Simulation summary

Crystal & Space group & Case & Method & Remark & Result \\
\hline
wurtzite GaN & P63mc & Sc on Ga's site next to interstitial N, charge +1, spin 1, about Cs symmetry, nucleus: Ga with 4 N at 1.92 to 1.96 Å, 4.51 Å from the atom with the most spin, mean of 2 alike & hybrid DFT (HSE06) & the isotropic part lacks core polarization & principal ⁶⁹Ga hyperfine value (smallest in size) 4.91 MHz; principal ⁶⁹Ga hyperfine value (middle in size) 5.13 MHz; principal ⁶⁹Ga hyperfine value (largest in size) 7.76 MHz \\
AsB & F-43m & Fe_B substitutional defect at a 30° Shockley partial with As core, Burgers vector 1/6⟨112⟩, line along ⟨110⟩, glide plane (111), core structure: glide set, with its core atoms paired along the line, one defect per 13.5 Å of line & DFT (r2SCAN) & this method missed its lab check in Si; the core shifts or is rebuilt, so it depends on the defects' spacing; the clean dislocation would itself be charged; includes the potential of a charged line, which depends on the cell & binding energy to the dislocation (positive if they attract, Fermi level at mid-gap, charge -2 at the core and -1 in the bulk) 1.68 eV \\
organosilica glass (SiCOH) with equimolar CH3 and Si (model composition Si$_{22}$C$_{22}$O$_{33}$H$_{66}$) & - & reaction Si-O + H2S → Si-SH + H-O of one molecule with one Si-O bond, attack on Si bonded to 3 O and 1 C, cleaving one 1.63 Å bond to O that bridges 2 Si at 132°, site chosen for low TS energy & r2SCAN on r2SCAN+rVV10 geometries & the same calculation in r2SCAN+rVV10 missed its lab check on reaction energies; the glass is a bond-switching model & reaction energy (from the free gas and the empty glass, negative if favourable) 0.92 eV \\
H2 adsorbed on Si-terminated PtSi(011) (axes b < a < c) precovered with 5.1 CH3 per nm² & - & supercell area of 1.58 nm² & RPBE//rev-vdW-DF2 & the same calculation in rev-vdW-DF2 missed its lab check on clean surfaces; an adsorbed state may be short-lived & change in adsorption energy from the clean surface (positive if weaker) 0.01 eV \\
otherwise H-covered Si(110) & - & reaction I* + H* → HI(g) (recombinative desorption) at two bonded surface atoms (Si-I and Ge-H), 1.25 nm² cell & r2SCAN+rVV10 & the saddle may be that of another motion & change in the cell's outward dipole (at the transition state, from the surface before the step) -0.25 e Å; Hirshfeld charge of the reacting Ge atom (at the transition state) -0.04 e; Hirshfeld charge of the reacting Si atom (at the transition state) 0.11 e; Hirshfeld charge of the reacting I atom (at the transition state) -0.08 e; Hirshfeld charge of the reacting H atom (at the transition state) -0.01 e \\
a-Ga-Zn-O (cation ratio Ga:Zn = 1:2) & - & O atom (bonded to 4 Zn; 3.74 Å from the defect) at an O vacancy (charge +2; the missing O was bonded to 1 Ga and 3 Zn; nearest metals Ga at 2.1 Å, Zn at 2.3 Å, Zn at 2.4 Å, Zn at 2.5 Å and Zn at 3.2 Å) & DFT (r2SCAN) & not checked against measurements; a learned potential made the glass; without the cell's charged background, about 0.2 eV higher per unit of positive charge; with the core hole its sign may differ & initial-state O 1s binding-energy shift (relative to its element's mean in the defect-free film) 0.24 eV; initial-state O 1s binding-energy shift (relative to the same atom without the defect) 0.23 eV \\
aqueous cleavage of the Si-Ge bond of Si(OH)2-Ge on an edge of a ten-atom cage cut from silicon and capped with H, as on a (100) face, with Si elsewhere (a cluster model of SiGe) by HF & - & 3 additional explicit H₂O, etchant at 1 mol L⁻¹, associative reaction path & ωB97M-V/SMD//B3LYP-D4 & this method missed its lab check; the change with temperature is unreliable; ωB97M-V's barriers for Ge and SiGe are far above those from measured etch rates & Gibbs energy barrier at 80 °C (largest rise from the reactants or any minimum reached first) 63.0 kJ/mol; log10 of the Eyring rate per bond in s⁻¹ (80 °C, 1 mol/L of etchant) 3.5 \\
anatase TiO2 & I41/amd & N on O's site, net spin 2 μB at charge +3 and 1 μB at charge +2, in a metastable form at charge +2 & DFT (r2SCAN) & one charge is never the lowest (negative U); such values missed their lab check & relaxation energy (charge +3, from the geometry of charge +2) 1.16 eV; Huang Rhys factor (charge +3, from the geometry of charge +2) 28; effective phonon energy (charge +3, along the +3/+2 configuration coordinate) 35 meV; relaxation energy (charge +2, from the geometry of charge +3) 1.19 eV; Huang Rhys factor (charge +2, from the geometry of charge +3) 26; effective phonon energy (charge +2, along the +3/+2 configuration coordinate) 41 meV \\
RhAl & Pm-3m & K migration by the vacancy mechanism, on Al's site, paired with a vacancy of Al & PBEsol on r2SCAN geometries & the same calculation in r2SCAN missed its lab check; an upper bound & activation energy of diffusion at a fixed vacancy concentration 2.01 eV \\
AlNi & Pm-3m & random substitution of aluminum by niobium, orientational average without atomic motion, starting from ferromagnetic order, defects on 24% of aluminum positions or 11.8 out of 100 sites in the crystal & LDA + Kubo-Greenwood on PBEsol geometries & - & residual resistivity of one spin channel alone (spin parallel to the starting moments) 230 μΩ cm; residual resistivity of one spin channel alone (spin antiparallel to the starting moments) 230 μΩ cm \\
In-Ga-Zn oxide (amorphous, 2:3:1 metal atomic ratio) & - & Ga atom (bonded to 4 O; 3.99 Å from the defect) at interstitial H (charge +1; as a hydroxyl; nearest metals Ga at 2.6 Å, In at 2.7 Å, In at 2.7 Å, Zn at 3.2 Å and Ga at 3.2 Å) & LAK on r2SCAN geometries & such values missed their lab check; a learned potential made the glass; includes a lasting rearrangement of the glass & quadrupole coupling C_Q of ⁷¹Ga -11.7 MHz \\
unsupported (100) nanosheet comprising 6 cationic layers of antipolar Pbca-Hf$_{0.5}$Zr$_{0.5}$O$_{2}$ & - & Miller indices referred to a 10.0 × 5.2 × 5.1 Å cell, alternating Hf and Zr planes, 3 H$_{2}$O adsorbed per 27 Å² cell on each surface & r2SCAN+rVV10 & not checked against measurements & spacing between cation layers 1 and 2 (counted from the surface, mean of both faces) 2.302 Å; spacing between cation layers 2 and 3 (counted from the surface, mean of both faces) 2.696 Å; spacing between cation layers 3 and 4 (counted from the surface, mean of both faces) 2.313 Å \\
phosphorus at a Σ = 19 (331)[1-10] symmetrical tilt boundary in an fcc copper bicrystal & - & 1 solute atom per 1.11 nm² & DFT (r2SCAN) & not checked against measurements & free-surface segregation energy from a substitutional site in bulk Cu (negative if bound) (solute at its most stable site on either fracture surface) -1.42 eV \\
ligand redistribution MoBr$_{4}$(g) + SiH$_{2}$I$_{2}$(g) → MoBr$_{3}$I(g) + SiH$_{2}$BrI(g) & - & - & ωB97X-D3(BJ) & - & reaction entropy at 298 K and 1 bar 15.5 J/(mol K); zero-point contribution to the reaction enthalpy 0.5 kJ/mol \\
BeTe & F-43m & in shear on (111) along [-1-12], other stresses relaxed & DFT (r2SCAN) & - & strain energy (at 1.4% shear strain) 0.5 meV/atom; strain energy (at 3.5% shear strain) 3.2 meV/atom; strain energy (at 7% shear strain) 13.3 meV/atom; strain energy (at 10.5% shear strain) 30.5 meV/atom; strain energy (at 14% shear strain) 55.4 meV/atom; strain energy (at 17.5% shear strain) 87.8 meV/atom \\
P out-diffusion at the Ni/Si-terminated NiSi(111) surface & - & b < a < c, 1.3 P/nm², deeper (2.15–4.3 Å) to shallower (≤ 2.15 Å) most stable site & r2SCAN+rVV10 on rescaled rev-vdW-DF2 geometries & not checked against measurements; metastable, as a structure with a displaced host atom lies over 1 eV lower; the saddle leads to a state with a displaced host atom; not the effective barrier, as the route passes a lower minimum that would trap the atom & energy of the saddle point relative to the starting site (without zero-point energy) 0.01 eV \\
the gas-phase dissociation Hf(vinyl)(NMe2)3⁺ → Hf(vinyl)(NMe2)2 + NMe2⁺ (rearranged) & - & - & ωB97M-V//ωB97X-D3(BJ) & not checked against measurements & dissociation energy at 0 K 2.80 eV \\
NH$_{2}$/NH-terminated β-Si$_{3}$N$_{4}$(0001) (6.0 NH$_{2}$ nm⁻², 6.0 NH nm⁻²) & - & band of the rock of NH2 bonded to two Si (one mode per cell) at the reacting site after the step N-H* + MoF6 → N-MoF5* + HF, 1.5 nm² surface cell & DFT (PBEsol) & not checked against measurements; other bonds also changed, which the equation doesn't show; the product may have lower forms; rough, from few k-points & infrared intensity (per cell, summed over both in-plane directions) 26 km/mol \\
a-In-Zn-O (cation ratio In:Zn = 1:1) & - & In atom (bonded to 5 O at 2.07 to 2.24 Å), pristine structure from quench run 6 & r2SCAN with semicore states & such values missed their lab check, which had only other elements; a learned potential made the glass & quadrupole coupling C_Q of ¹¹⁵In -184 MHz \\
a-In-Zn-O (cation ratio In:Zn = 1:3) & - & O atom (bonded to 1 In and 3 Zn at 1.94 to 2.24 Å), pristine structure from quench run 5 & LAK on r2SCAN geometries & such values missed their lab check; a learned potential made the glass & quadrupole coupling C_Q of ¹⁷O -2.43 MHz \\
cyclo-CH$_{2}$CH$_{2}$CH$_{2}$CH$_{2}$CH$_{2}$CH$_{2}$ adsorbed on Rh(100) & - & - & r2SCAN+rVV10//rev-vdW-DF2 & the same calculation in rev-vdW-DF2 missed its lab check on binding energies & harmonic free energy of adsorption at 10 Pa (200 °C) 0.13 eV; harmonic free energy of adsorption at 10 Pa (300 °C) 0.35 eV; harmonic free energy of adsorption at 10 Pa (400 °C) 0.58 eV \\
zinc-blende GaP & - & complex formed by a Zn-for-Ga substitution and a P vacancy, charge +1, spin 1/2, about C3v symmetry, nucleus: Ga with 3 P at 2.32 Å, with the most spin, mean of 3 alike & hybrid DFT (HSE06) & this charge is never the stable one & net spin on the atom (in its Voronoi cell) 0.210 electrons; net s spin on the atom (in its PAW sphere) 0.010 electrons; net p spin on the atom (in its PAW sphere) 0.089 electrons; net d spin on the atom (in its PAW sphere) 0.002 electrons \\
B1 MgO & - & complex formed by an Al-for-Mg substitution and a B-for-Mg substitution, charge +2, Cs symmetry, local vibrational mode: the highest of 4 & HSE06 at r2SCAN's lattice & its lab check passed, but had no case like this & harmonic wavenumber (78-site cell, one k-point) 1187 cm-1 \\
a-In-Ga-O (cation ratio In:Ga = 3:1) & - & O atom (bonded to 2 In and 1 Ga; 3.78 Å from the defect) at an O vacancy (charge 0; the missing O was bonded to 3 In and 1 Ga; nearest metals In at 1.7 Å, In at 2.0 Å, Ga at 2.4 Å, In at 2.7 Å and In at 3.6 Å) & HSE06 on r2SCAN geometries & such values missed their lab check; a learned potential made the glass & quadrupole coupling C_Q of ¹⁷O 5.95 MHz \\